Within r²SCAN+rVV10, columbite nickel(II) niobate is found to have an atomisation energy per atom of 6.55 eV per atom.
magnesium dibromide (P-3m1) (on the r2SCAN+rVV10 structure) was studied in RPA, where its atomisation energy per atom equals 3.02 eV per atom. As measured, it has a cohesive energy of 222.9 kcal/mol.
body-centered cubic elemental rubidium was studied in r²SCAN+rVV10, where its atomisation energy per atom equals 0.83 eV per atom. Experimentally, it has a cohesive energy of 82 kJ/mol (sublimation energy).
Within r²SCAN, BaLa2In2S7 (Pbam) is found to have an atomisation energy per atom of 4.78 eV per atom.
Within r²SCAN+rVV10, Ce<sub>7</sub>Ni<sub>3</sub> (P6<sub>3</sub>mc) (remark: it relaxed far from the starting structure) is found to have an atomisation energy per atom of 4.61 eV per atom.
HfGeO4 (I41/a) was studied in r²SCAN+rVV10, where its atomisation energy per atom equals 6.59 eV per atom.
orthorhombic silicon(IV) selenide was studied in r²SCAN+rVV10, where its atomisation energy per atom equals 3.90 eV per atom. Experiment gives SiSe2 (phase not stated) a cohesive energy of 3.61 eV per atom (heats of formation).
K2Ca(CO3)2 (R-3m) was studied in r²SCAN+rVV10, where its atomisation energy per atom equals 5.54 eV per atom.
copper indium ditelluride (I-42d) was studied in r²SCAN, where its atomisation energy per atom equals 3.07 eV per atom. Experiment gives it a cohesive energy of 2.78 eV per atom (mass spectrometry).
Na2W2O7 (Cmce) was studied in r²SCAN+rVV10, where its atomisation energy per atom equals 5.89 eV per atom.
Within r²SCAN+rVV10, yttrium iron garnet (Y<sub>3</sub>Fe<sub>5</sub>O<sub>12</sub>) is found to have an atomisation energy per atom of 6.19 eV per atom.
Within r²SCAN+rVV10, perovskite lanthanum rhodium oxide is found to have an atomisation energy per atom of 6.17 eV per atom.
lead tetraborate (Pmn2<sub>1</sub>) (on the r2SCAN structure) was studied in diffusion Monte Carlo, where its atomisation energy per atom equals 6.40 eV per atom.
Within r²SCAN+rVV10, diamond-cubic Ge (Fd-3m) is found to have an atomisation energy per atom of 4.06 eV per atom. In the lab, Ge (Fd-3m) shows a cohesive energy of 4.07 eV per atom (sublimation energy).
Within AFQMC, zinc tungsten oxide (P2/c) (on the r2SCAN structure) is found to have an atomisation energy per atom of 5.61 eV per atom.
Sc5Si3 (P63/mcm) was studied in r²SCAN, where its atomisation energy per atom equals 5.08 eV per atom.